We ran DFT-PBEsol on the band of the bend of CH bonded to two C and Hf (mixed with the C-C stretch of CH bonded to two C and Hf; the 4th highest in wavenumber of 6 such; 2 modes per cell) at the reacting site after the step O-H* + (O)2Hf(C5H5)(NMe2)* → (O)3Hf(C5H5)* + HNMe2 (earlier: HfCp(NMe2)3 binds at O-H and loses NMe2 as HNMe2, then the grafted group loses NMe2 as HNMe2 to another O-H) on amorphous SiO₂ surface with 4.1 OH groups per nm² (1.5 nm² supercell) (remark: not checked against measurements; one small patch, and a learned potential made the glass; the product may have lower forms) and found that its integrated IR absorption intensity per cell, polarised along the surface normal is 6.9 km/mol.

We ran DFT-PBEsol on the band of the Si-H stretch of SiH bonded to three Si (2 modes per cell) beside the reacting site before the step SiHCl3(g) → SiHCl2* + Cl* (at two bonded surface atoms (bare Ge and bare Ge)) on H/Si(110) (H-capped everywhere but the reacting site) (1.3 nm² supercell) (remark: not checked against measurements; rough, from few k-points) and found that its in-plane IR intensity per cell (x + y) is 150 km/mol.

When the band of the bend of NH bonded to two Si (2 modes per cell) at the reacting site before the step Ru(chd)(CO)3 → Ru(chd)(CO)2* + CO (chd = 1,3-cyclohexadiene) on β-Si3N4(0001) with 6.0 NH2 and 6.0 NH per nm² (1.5 nm² cell) is calculated with rev-vdW-DF2 (remark: not checked against measurements), the integrated IR absorption intensity per cell, polarised along the surface normal is 22 km/mol.